DFT results

We ran r²SCAN on Ti substituting for Ga in wurtzite GaN in P63mc (1 in 24) (remark: doubtful: the run may have ended in a false, metastable or unconverged electronic or spin state) and found that its energy of substitution is -0.46 eV. We ran r2SCAN-L on a vanadium-for-germanium substitution in calcium metagermanate perovskite in No. 62 (1 out of 8) (remark: doubtful: it includes the strain energy of another functional's geometry) and found that its energy of substitution is -2.79 eV. We ran r²SCAN on a lutetium-for-lanthanum substitution (Lu_{La}) (next to 4 Ag and 8 Si) in La₂AgSi₃ in No. 69 (1 out of 8) and found that its energy of substitution is 0.84 eV. We ran BEEF-vdW on Hg substituting for Ga in Mn2Zn5Ga in Pbam (1 in 4) (remark: doubtful: it includes the strain energy of another functional's geometry) and found that its energy of substitution is 1.40 eV. We ran r²SCAN on Ge substituting for Al (8-fold site) in HfNi4Al3 in R-3m (1 in 12) and found that its energy of substitution is 1.26 eV. When an iron-for-copper substitution (Fe_{Cu}) (site 2 of 2) in CaMg₆Cu₆ in No. 12 (1 out of 12) is calculated with MACE-MPA-0 (machine-learned potential), the energy of substitution is 0.91 eV. When an antimony-for-tellurium substitution (Sb_{Te}) (3-fold site) in BaYAgTe₃ in No. 63 (1 out of 18) is calculated with HSE06 (remark: doubtful), the energy of substitution is 2.30 eV. When a scandium-for-yttrium substitution (Sc_{Y}) (next to 3 As and 3 Te) in Y₃AsTe₂ in No. 164 (1 out of 12) is calculated with LDA (remark: doubtful: it includes the strain energy of another functional's geometry), the energy of substitution is 0.53 eV. When an arsenic-for-vanadium substitution (As_{V}) (12-fold site) in V₃B₂ in No. 127 (1 out of 18) is calculated with r²SCAN, the energy of substitution is 1.85 eV. When a tin-for-niobium substitution (Sn_{Nb}) in TiTa₄NbC₆ in No. 25 (1 out of 4) is calculated with optB88-vdW (remark: doubtful: it includes the strain energy of another functional's geometry), the energy of substitution is 6.39 eV. We ran optPBE-vdW on a niobium-for-titanium substitution (Nb_{Ti}) in TiPd₂Zn in No. 139 (1 out of 8) (remark: doubtful: it includes the strain energy of another functional's geometry) and found that its energy of substitution is 1.17 eV. We ran AM05 on a bismuth-for-tungsten substitution (Bi_{W}) (15-fold site) in pentatungsten trisilicide (W₅Si₃) in No. 15 (1 out of 20) (remark: doubtful: it includes the strain energy of another functional's geometry) and found that its energy of substitution is 4.41 eV. When Ru substituting for Rh in Rh in Fm-3m (1 in 27) is calculated with HSE06 (remark: doubtful: it includes the strain energy of another functional's geometry), the energy of substitution is -0.06 eV. We ran r²SCAN on Rb substituting for K in KNbO3 in Amm2 (1 in 6) and found that its energy of substitution is 0.41 eV. We ran GGA-PBEsol on a nickel-for-iron substitution (Ni_{Fe}) (site 4 of 4) in NbMo₃Fe₈ in No. 156 (1 out of 24) (remark: doubtful) and found that its energy of substitution is 0.19 eV. When Sn substituting for Al (14-fold site) in LuMn4Al8 in C2/m (1 in 16) is calculated with GGA-PBEsol, the energy of substitution is 0.57 eV. When a tantalum-for-tellurium substitution (Ta_{Te}) in Fr₄TeO₅ in No. 79 (1 out of 4) is calculated with r2SCAN+D3(BJ)-ATM (remark: doubtful: the cell's symmetry or starting geometry may have kept it from a lower structure), the energy of substitution is -5.21 eV. When a beryllium-for-aluminum substitution (Be_{Al}) (site 1 of 3) in MoAl₅ in No. 182 (1 out of 40) is calculated with HSE06, the energy of substitution is 0.88 eV. We ran GGA-PBEsol on Ag substituting for Zn in ZnCdTe2 in R3m (1 in 7) (remark: doubtful) and found that its energy of substitution is 1.07 eV. We ran HSE06 on a copper-for-nickel substitution (Cu_{Ni}) in Heusler LiNi₂Ge (1 out of 16) (remark: doubtful: it includes the strain energy of another functional's geometry) and found that its energy of substitution is 0.39 eV. We ran HSE06 on an iron-for-aluminum substitution (Fe_{Al}) (6-fold site) in sillimanite (Al₂SiO₅) in No. 62 (1 out of 8) and found that its energy of substitution is 3.78 eV. We ran HSE06 on a hafnium-for-titanium substitution (Hf_{Ti}) (13-fold site) in ZrTi₄Ir in No. 12 (1 out of 24) and found that its energy of substitution is 0.44 eV. When a gallium-for-zinc substitution (Ga_{Zn}) (site 1 of 3) in Ba₂PdZn₄Ge₃ in No. 21 (1 out of 12) is calculated with MACE-MPA-0 (machine-learned potential), the energy of substitution is -0.05 eV. We ran HSE06 on a gallium-for-aluminum substitution (Ga_{Al}) (next to 8 Al, 3 Mo and 1 W) in WMo₂Al₈ in No. 12 (1 out of 24) and found that its energy of substitution is 0.26 eV. When a selenium-for-sulfur substitution (Se_{S}) (next to 3 Al and 1 Zn) in ZnAl₅S₈ in No. 216 (1 out of 32) is calculated with GGA-PBEsol, the energy of substitution is 0.59 eV. When Zn substituting for Al in In3AlAsSb3 in Amm2 (1 in 4) is calculated with r²SCAN, the energy of substitution is 0.70 eV. When a cobalt-for-iron substitution (Co_{Fe}) in Hf₂FeIr in No. 225 (1 out of 8) is calculated with GGA-PBEsol, the energy of substitution is -0.04 eV. When Ca substituting for Sr (8-fold site) in Sr3PdP4 in Immm (1 in 12) is calculated with LDA (remark: doubtful: it includes the strain energy of another functional's geometry), the energy of substitution is 0.15 eV. We ran PET-OMat-S (machine-learned potential) on a titanium-for-yttrium substitution (Ti_{Y}) in A-type yttrium oxide in No. 164 (1 out of 18) and found that its energy of substitution is 1.94 eV. We ran MACE-MPA-0+D3(BJ) (machine-learned potential) on an oxygen-for-selenium substitution (O_{Se}) in tetradymite-type Bi₂Se₂Te (1 out of 14) and found that its energy of substitution is -0.90 eV. We ran TM on a bismuth-for-cadmium substitution (Bi_{Cd}) in K₂CaCdSb₂ in No. 115 (1 out of 4) (remark: doubtful: it includes the strain energy of another functional's geometry) and found that its energy of substitution is 1.11 eV. When a cobalt-for-platinum substitution (Co_{Pt}) (site 3 of 3) in PuPt₅ in No. 8 (1 out of 30) is calculated with GGA-PBEsol, the energy of substitution is 0.34 eV.